First-principles data

Q: What does transition-state theory on rev-vdW-DF2//r²SCAN+rVV10 (no better than guessing on published processes) give for the initial uptake of HfCl4 after the inhibitor CF3COOH (100 Pa; a full layer wherever it stays) on pristine W(110) compared with an amorphous Si3N4 surface carrying 4.3 NH2 and 4.3 NH groups per nm² (precursor supplied at 10 Pa) (remark: this method missed its lab check on sticking probabilities; first steps on ideal surfaces, not a film's selectivity; one patch of a glass that a learned potential made; the limits are for a further step that takes 1 s or no time; the slab has a lower form; this approach missed its lab check on selectivity; uptake on Si3N4 is rough; uptake on W(110) is rough)?
A: The lower limit of log10 of the uptake rate on W(110) over that on Si3N4 (150 °C) is 10.1, the lower limit of log10 of the uptake rate on W(110) over that on Si3N4 (250 °C) is 5.9, the lower limit of log10 of the uptake rate on W(110) over that on Si3N4 (350 °C) is 3.0, the upper limit of log10 of the uptake rate on W(110) over that on Si3N4 (150 °C) is 13.2, the upper limit of log10 of the uptake rate on W(110) over that on Si3N4 (250 °C) is 11.8 and the upper limit of log10 of the uptake rate on W(110) over that on Si3N4 (350 °C) is 10.8.